Calculated properties

Calculations on Ta2S5 (space group Pmmn) with GGA-PBEsol yield a volume of 27 Å³ per atom.

Calculations on CuPt-type InAlP2 (-4.5% biaxial strain in the (0001) plane) with TPSS yield a volume of 22 Å³ per atom.

Calculations on RuNi2 (space group Amm2) with LDA yield a density of states within about 0.2 eV of the Fermi level of 1.468 states/eV per atom.

Calculations on HfTaN2 (space group Amm2) (+3% uniaxial strain along [001], other dimensions held) with r²SCAN yield a density of states within about 0.4 eV of the Fermi level of 0.308 states/eV per atom, an energy relative to the unstrained cell of 17.14 meV/atom and a uniaxial stress, positive in tension of 16.08 GPa.

Calculations on Sc3AlO6 (space group R3) with GGA-PBE (remark: without LO-TO splitting) yield a highest zone-center phonon frequency of 645 cm⁻¹.

With GFN1-xTB (tight binding), we obtain for Ge3C (space group P-6m2) an elastic constant C44 of 23.74 GPa.

Calculations on HfZr2Se6 (space group C2/m) (+2.4% uniaxial strain along [100], other dimensions held) with SevenNet-l3i5+D3(BJ) (machine-learned potential) yield an energy relative to the unstrained cell of 4.225 meV/atom and a uniaxial stress, positive in tension of 2.256 GPa.

Calculations on Li6WO6 (space group R-3) with GGA-PBEsol yield a volume of 10 Å³ per atom.